scalar-relativistic PBE0 gives an isolated pair of neutral Mn and Ba atoms (lowest electronic state found, head-on collision, by centre-of-mass energy) (remark: not checked against measurements) a minimum interatomic separation R_min in a collision at 1000 eV of 0.620 angstrom and a minimum interatomic separation R_min in a collision at 3000 eV of 0.4454 angstrom. scalar-relativistic ωB97M-V gives a free pair of neutral palladium and lead atoms (lowest state found, impact parameter b = 0, vs. E_cm) (remark: not checked against measurements) a minimum interatomic separation R_min in a collision at 300 eV of 1.014 angstrom, a minimum interatomic separation R_min in a collision at 1000 eV of 0.759 angstrom and a minimum interatomic separation R_min in a collision at 3000 eV of 0.557 angstrom. scalar-relativistic MP2 gives a free pair of neutral nickel and ruthenium atoms (lowest state found, impact parameter b = 0, vs. E_cm) (remark: not checked against measurements; less sure, as one determinant describes the pair poorly; far from CCSD(T), as second order isn't enough) a minimum interatomic separation R_min in a collision at 30 eV of 1.238 angstrom. scalar-relativistic LDA gives a free pair of neutral nickel and strontium atoms (lowest state found, impact parameter b = 0, vs. E_cm) (remark: not checked against measurements) a minimum interatomic separation R_min in a collision at 1 eV of 1.624 angstrom, a minimum interatomic separation R_min in a collision at 3 eV of 1.554 angstrom, a minimum interatomic separation R_min in a collision at 10 eV of 1.416 angstrom, a minimum interatomic separation R_min in a collision at 30 eV of 1.235 angstrom, a minimum interatomic separation R_min in a collision at 100 eV of 1.003 angstrom and a minimum interatomic separation R_min in a collision at 300 eV of 0.798 angstrom. scalar-relativistic ωB97M-V gives an isolated pair of neutral Os atoms (lowest electronic state found, head-on collision, by centre-of-mass energy) (remark: not checked against measurements; lacks spin-orbit coupling, which matters here) a minimum interatomic separation R_min in a collision at 1 eV of 1.771 angstrom, a minimum interatomic separation R_min in a collision at 3 eV of 1.706 angstrom, a minimum interatomic separation R_min in a collision at 10 eV of 1.589 angstrom, a minimum interatomic separation R_min in a collision at 30 eV of 1.426 angstrom and a minimum interatomic separation R_min in a collision at 100 eV of 1.209 angstrom. scalar-relativistic CCSD(T) gives a free pair of neutral silicon and phosphorus atoms (lowest state found, impact parameter b = 0, vs. E_cm) (remark: not checked against measurements) a minimum interatomic separation R_min in a collision at 1000 eV of 0.4057 angstrom and a minimum interatomic separation R_min in a collision at 3000 eV of 0.2448 angstrom. scalar-relativistic CCSD(T) predicts that a free pair of neutral magnesium and tungsten atoms (lowest state found, impact parameter b = 0, vs. E_cm) (remark: not checked against measurements; lacks spin-orbit coupling, which matters here) has a minimum interatomic separation R_min in a collision at 1 eV of 2.127 angstrom, a minimum interatomic separation R_min in a collision at 3 eV of 1.937 angstrom, a minimum interatomic separation R_min in a collision at 10 eV of 1.627 angstrom, a minimum interatomic separation R_min in a collision at 30 eV of 1.313 angstrom and a minimum interatomic separation R_min in a collision at 100 eV of 1.020 angstrom. scalar-relativistic MP2 gives a free pair of neutral silicon and lead atoms (lowest state found, impact parameter b = 0, vs. E_cm) (remark: not checked against measurements) a minimum interatomic separation R_min in a collision at 300 eV of 0.836 angstrom.